First-principles data

Formula	Method	Remark	Result
a single Ir adatom at a B step (with a triangular microfacet), with Ge in every second site of its edge, of Ir(111)	r²SCAN+rVV10	this method missed its lab check on barriers; the adatom is metastable, as it's lower once it enters or rearranges the surface; the program warned about an electronic state; the added element's arrangement is assumed	energy barrier for an adatom at the upper step edge to hop down to the lower terrace 0.682 eV; downhill exchange barrier at the step, from the upper edge 0.112 eV
single Rh adatom at a B-type step on Rh(111) with 50% Sn in the edge row, at every other site	RPBE	the same calculation in r2SCAN+rVV10 missed its lab check on barriers; the adatom is metastable, as it's lower once it enters or rearranges the surface; the saddle is unconfirmed; the added element's arrangement is assumed	energy barrier for an adatom at the upper step edge to hop down to the lower terrace 0.614 eV; saddle-point energy for hopping down the step relative to the terrace-diffusion saddle point 0.567 eV